First-principles data

crystal  case  method  remark  infrared intensity (per cell, field normal to the surface) [km/mol]
alpha-cristobalite SiO<sub>2</sub> (101) surface carrying 4.9 × 10¹⁴ single silanols/cm²  band of the antisymmetric deformation of CH3 bonded to O (6 modes per cell) at the reacting site after the step O-H* + Si(nPr)(OMe)3 → O-Si(OMe)3* + C3H8, A<sub>cell</sub> = 1.6 nm²  rev-vdW-DF2  not checked against measurements; the product may have lower forms  12